Calculations on the hydrogen interstitial in Pd₃Ca (space group P6₃/mmc) with r²SCAN yield a binding energy of one added H atom of 0.83 eV, a volume that one added H atom takes up of 2.8 Å³ and a change of the cell's net moment with one H atom added of 0.00 μB.

Calculations on the hydrogen interstitial in Ni₃Sc (space group Pm-3m) with r²SCAN yield a binding energy of one added H atom of 0.37 eV, a volume that one added H atom takes up of 1.4 Å³ and a change of the cell's net moment with one H atom added of -0.80 μB.

With BEEF-vdW, we obtain for the hydrogen interstitial in AlCo₂Ge₂ (space group P-3m1) a binding energy of one added H atom of -0.73 eV, a volume that one added H atom takes up of 2.9 Å³ and a change of the cell's net moment with one H atom added of 0.00 μB.

Calculations on the hydrogen interstitial in Al₂Sr (space group P4/nmm) with r²SCAN yield a binding energy of one added H atom of 0.40 eV, a volume that one added H atom takes up of -2.0 Å³ and a change of the cell's net moment with one H atom added of 0.00 μB.

With r²SCAN, we obtain for interstitial H in Ni3Al2Ge (space group Cmcm) a binding energy of one added H atom of -0.92 eV, a volume that one added H atom takes up of 3.8 Å³ and a change of the cell's net moment with one H atom added of 0.00 μB.

Calculations on interstitial H in YbNiGa (space group Pnma) with r²SCAN yield a binding energy of one added H atom of 0.35 eV, a volume that one added H atom takes up of 2.5 Å³ and a change of the cell's net moment with one H atom added of 0.00 μB.

With r²SCAN, we obtain for the hydrogen interstitial in Mg₂Sc (space group P4/nmm) a binding energy of one added H atom of 1.09 eV, a volume that one added H atom takes up of 1.9 Å³ and a change of the cell's net moment with one H atom added of -0.53 μB.

Calculations on interstitial H in ZrTi4C5 (space group I4/m) with r²SCAN yield a binding energy of one added H atom of -0.78 eV, a volume that one added H atom takes up of 2.7 Å³ and a change of the cell's net moment with one H atom added of 0.00 μB.

With r²SCAN, we obtain for the hydrogen interstitial in Rh₂GdB₂C (space group I4/mmm) a binding energy of one added H atom of -0.44 eV, a volume that one added H atom takes up of 2.3 Å³ and a change of the cell's net moment with one H atom added of -13.97 μB.

Calculations on the hydrogen interstitial in InNi₆Sb (space group P-6m2) with r²SCAN yield a binding energy of one added H atom of 0.23 eV, a volume that one added H atom takes up of 1.9 Å³ and a change of the cell's net moment with one H atom added of 0.00 μB.